Simulation summary

1. gallium arsenide (GaAs), [001]–[110] shear strain: +2.25%: HSE06 hybrid DFT theoretical smallest direct gap 1.178 eV, energy relative to the unstrained cell 2.159 meV/atom, shear stress 1.340 GPa; vs experiment: unstrained GaAs (F-43m): band gap 1.42 eV (300 K, bulk)
2. ordered CuIn0.5Al0.5S2 in I-42m: PET-OMAD-S (machine-learned potential) elastic constant C44 38.45 GPa, Poisson's ratio (Hill average) 0.346, longitudinal speed of sound in a polycrystal 5.233 km/s, transverse speed of sound in a polycrystal 2.538 km/s, elastic Debye temperature 316.5 K
3. Sn3SiGe4 in Pmm2: r2SCAN meta-GGA (remark: without LO-TO splitting) highest zone-center phonon frequency 354 cm-1
4. BeCd3SeTe3 in P3m1: DFT (PBEsol) theoretical band gap 0.55 eV
5. Ga2Al2N3P in Cmm2, +1% biaxial strain parallel to (001): DFT (PBEsol) energy relative to the unstrained cell 1.670 meV/atom, mean in-plane stress, positive in tension 2.079 GPa
6. HgBe3STe3 in Amm2: r2SCAN meta-GGA volume 23.4 Å³/atom
7. RaSrSeTe in R3m: PET-MAD-S 1.6 (machine-learned potential) formation energy -2.11 eV/atom
8. CoC2N2SeS in Cm: r²SCAN+rVV10 (remark: without LO-TO splitting) highest zone-center phonon frequency 2172 cm-1
9. Ta5Cr in P4/mmm: DFT (PBEsol) (remark: without LO-TO splitting) highest zone-center phonon frequency 228 cm-1
10. BaLaPd2Sb2 in P-3m1: DFT-LDA (remark: doubtful: it includes the strain energy of another functional's geometry) formation energy -1.01 eV/atom
11. ordered Ga0.5Al0.5Sb in R3m: HSE12s theoretical band gap 1.02 eV
12. Nb8Ta3W in C2/m: SevenNet-l3i5 (machine-learned potential) formation energy -0.02 eV/atom
13. ordered Al0.5In0.5Se2 in C2/m: optPBE-vdW theoretical band gap 0.27 eV
14. Mg2Y3Lu in P4/mmm: MACE-MPA-0 (machine-learned potential) (remark: without LO-TO splitting) highest zone-center phonon frequency 205 cm-1
15. Tl2MnSnSe4 in I-42m: HSE06 hybrid DFT theoretical band gap 1.19 eV
16. ordered FrCs0.5K1.5I3 in C2/m: HSE06 hybrid DFT theoretical band gap 4.66 eV